First-principles data

- scheelite-type lead(II) molybdate: DFT-r2SCAN theoretical density 6.79 g/cc, E_hull (compound itself excluded from the hull) -87 meV per atom, cohesive energy per atom 5.28 eV per atom [experiment: density = 6.7 g/cm³ (wulfenite)]
- LiAlS2 in Pna21: the Bethe-Salpeter equation (on r²SCAN's bands) BSE binding energy of the lowest singlet exciton 0.714 eV, energy of the first bright exciton relative to the lowest singlet exciton 0.000 meV, total oscillator strength f_tot of the first bright exciton 0.10 per nm³, polarization-maximized oscillator strength of the lowest bright excitonic transition 0.3 per nm³, singlet–triplet energy gap ΔEST 152.5 meV
- H2O in I41/amd: diffusion Monte Carlo on cohesion (with LDA's fixed nodes, against r²SCAN+rVV10) cohesive energy correction ΔE_coh from diffusion quantum Monte Carlo -0.03 eV per atom
- CuOsO2 in R-3m, no spin: DFT-r2SCAN theoretical density 9.63 g/cc, cohesive energy per atom 4.81 eV per atom, Fermi-level density of states 0.974 per eV per atom
- rock-salt cuprous iodide: DFT-HSE06 calculated VBM–CBM gap 0.82 eV [experiment: CuI (zincblende, F-43m): band gap = 3.1 eV]
- tetragonal Mg4Gd3Sr2 in I4/mmm, #139: DFT-PBE G 16 GPa, Young modulus 40 GPa
- orthorhombic ordered Ga0.5Al0.5As in Pna21, #33: DFT-r2SCAN theoretical density 4.48 g/cc, E_hull (compound itself excluded from the hull) 13 meV per atom, cohesive energy per atom 3.57 eV per atom
- tetragonal MoTaBa2O6 in P4/mmm, #123: DFT-HSE06 volume 13.7 Å3/atom
- tetragonal magnesium manganese(III) oxide in I41/amd, #141: r²SCAN+U E_hull (compound itself excluded from the hull) -5 meV per atom
- tetragonal NiCuSr2O4 in P4/mmm, #123: DFT-r2SCAN volume 12.9 Å3/atom
- tetragonal Ru4GdRbP4 in P4/mmm, #123: DFT-r2SCAN calculated VBM–CBM gap 0.00 eV
- trigonal Fe4Rb2O7 in P-31m, #162: r²SCAN+U fit to orders, Monte Carlo Néel point from a spin-model fit to magnetic orders 715 K
- monoclinic AlBeLi2NaS4 in P21, #4: r²SCANh frequency of the lowest Γ-point optical mode 100 1/cm, highest Γ-point phonon frequency without LO–TO splitting 560 1/cm
- CuRhTeSe3 in Pm: DFT-r2SCAN theoretical density 7.09 g/cc, E_hull (compound itself excluded from the hull) 36 meV per atom, cohesive energy per atom 3.49 eV per atom, Fermi-level density of states 0.27 per eV per atom
- Ba2GeSe4 in P21/m: DFT-PBE theoretical density 4.89 g/cc, E_hull (compound itself excluded from the hull) -40 meV per atom, cohesive energy per atom 3.94 eV per atom
- tetragonal SrCs2I2Cl2 in I4/mmm, #139: r²SCAN+rVV10 theoretical density 3.73 g/cc, E_hull (compound itself excluded from the hull) 22 meV per atom, cohesive energy per atom 3.55 eV per atom
- tetragonal Fe2HgSe4 in I-42m, #121: r²SCAN+rVV10 E_f -0.28 eV per atom
- 1T-MnO2 in P-3m1: DFT-HSE06 calculated Eg^dir 3.58 eV [experiment: MnO2 (pyrolusite, P42/mnm): band gap = 0.25 eV]
- rhombohedral VCr2LiO6 in R3, #146: DFT-r2SCAN E_f -2.44 eV per atom
- TiMn2Pt in F-43m: DFT-PBE theoretical density 10.53 g/cc, E_hull (compound itself excluded from the hull) 180 meV per atom, cohesive energy per atom 4.95 eV per atom, Fermi-level density of states 1.04 per eV per atom
- Pb2O3 in R-3c, gap: HSE06, wavelength: 589, thickness: 500: r²SCAN with independent particles and HSE06's gap ε∞ (IPA) 5.13
- rhombohedral TlRb2Sb3 in R3m, #160: HSEsol calculated Eg^dir 0.99 eV, theoretical density 5.74 g/cc
- monoclinic TaMg2N3 in Cc, #9: DFT-PBE theoretical density 7.08 g/cc, E_hull (compound itself excluded from the hull) 18 meV per atom, cohesive energy per atom 5.57 eV per atom
- CsInSe2 in I4/mcm: r²SCAN+rVV10 volume 32.7 Å3/atom